First-principles data

| crystal | symmetry | case | method | electron effective mass m* [m0] |
|---|---|---|---|---|
| MgS₆Se₂Zn₇ | P3m1 | biaxially strained by -3% in the (0001) plane | PBEsol | 0.16 |